When Y5AgSe8 (I-4, #82) (under +2.25% shear between [001] and [100]) is calculated with HSE06, the theoretical VBM–CBM gap is 2.33 eV. We ran N12 on ScAuSn5 (P4/mmm, #123) and found that its theoretical VBM–CBM gap is 0.00 eV. Measurements on unstrained La3NbO7 (phase not stated) find a band gap of 3.9 eV (powder). When weberite-type La3NbO7 (Pnma, #62) ((100) biaxial strain, ε = -1.2%) is calculated with GW (G0W0 from r2SCAN), the theoretical VBM–CBM gap is 4.71 eV. When CsK2MnO4 (I-42m, #121) is calculated with HSE06, the theoretical VBM–CBM gap is 3.76 eV. We ran HSE06 on AgTaO3 (C2/m, #12) (under 3 GPa pressure) and found that its theoretical VBM–CBM gap is 3.31 eV. When LiBGeO4 (I-4, #82) ((110) biaxial strain, ε = -0.5%) is calculated with HSE06@PBE, the theoretical VBM–CBM gap is 6.70 eV. As measured, NbO2 (I41/a) has a band gap of 0.88 eV. When NbO2 (C2/m, #12) is calculated with HSE06 (remark: doubtful), the theoretical VBM–CBM gap is 0.49 eV. We ran sX-LDA on C4H6I2N2Zn (Cmcm, #63) (under 1 GPa pressure) and found that its theoretical VBM–CBM gap is 4.59 eV. Experimentally, unstrained CoPt (phase not stated) has a band gap of 0 eV (metallic, no gap). When L10 CoPt (P4/mmm) (-2.25% biaxial strain in the (001) plane) is calculated with HSE03, the theoretical VBM–CBM gap is 0.00 eV. We ran HSE06 on Sr2CuAuIn4 (Amm2) and found that its theoretical VBM–CBM gap is 0.00 eV. We ran rSCAN on WAs2 (Cmc21, #36) and found that its theoretical VBM–CBM gap is 0.00 eV. We ran r2SCAN on W4Mo3 (I4/mmm) (-1% uniaxial strain along [110]) and found that its theoretical VBM–CBM gap is 0.00 eV. When Bi3SbTe6 (R-3m) (R-3m order with 0% unlike pairs) is calculated with r2SCAN+rVV10, the theoretical VBM–CBM gap is 0.49 eV. Measurements on unstrained Cu2CdGeS4 (wurtz-stannite, Pmn21) find a band gap of 2.0 eV (300 K, average or recommended value). We ran sX-LDA on wurtzite-stannite Cu2CdGeS4 (-0.8% [001] uniaxial strain) and found that its theoretical VBM–CBM gap is 1.83 eV. In the lab, PtS2 (P-3m1) at ambient pressure shows a band gap of 0.95 eV. We ran HSE06+D3 on PtS2 (R-3m, #166) (under 4 GPa pressure) and found that its theoretical VBM–CBM gap is 1.65 eV. When Ba2Al2O5 (P4/mmm, #123) (under 10 GPa pressure) is calculated with HSE06 (remark: doubtful: two programs disagree under PBEsol), the theoretical VBM–CBM gap is 2.66 eV. When Sr2ZrSnO6 (C2/m, #12) (in the Sr2ZrTiO6 lattice) is calculated with r2SCAN, the theoretical VBM–CBM gap is 5.11 eV. When Zn3SiSe2F6 (P-3m1, #164) (in the Zn3SiS2F6 lattice) is calculated with CAM-B3LYP, the theoretical VBM–CBM gap is 6.98 eV. When Sc2CuC2 (C2/m, #12) is calculated with HSE06, the theoretical VBM–CBM gap is 0.00 eV. We ran r2SCAN on LaLuV2O8 (I-4m2, #119) (under biaxial strain of -2.4% in the (100) plane, other dimensions fixed) and found that its theoretical VBM–CBM gap is 3.32 eV. When WNb3S7Te (Pm, #6) is calculated with HSE06, the theoretical VBM–CBM gap is 0.00 eV. We ran r2SCAN+D3(BJ) on InGa3AsSb3 (Amm2) and found that its theoretical VBM–CBM gap is 0.25 eV. We ran r2SCAN on Y3Ir2AgIn3 (P-62m, #189) (under 8 GPa pressure) and found that its theoretical VBM–CBM gap is 0.00 eV. When Na2O8IBr (I-4m2, #119) is calculated with r2SCAN, the theoretical VBM–CBM gap is 2.82 eV.